Compound	Case	Functional	Remark	Segregation energy from a substitutional site in bulk CuAl2 (negative if bound) (most stable site) [eV]
In substituting for Cu at the (211) twin boundary in θ-CuAl2	one solute atom per 0.74 nm²	DFT (PBEsol)	not checked against measurements; a lower, rearranged form isn't counted	-0.38